Crystal  Space group  Case  Functional  Computed bandgap energy [eV]
rhombohedral BiCdBaBr  R-3m  on the lattice of BaSrBiBr  r2SCAN+SOC  0.00
NiYSe  Amm2  -  r2SCAN  0.00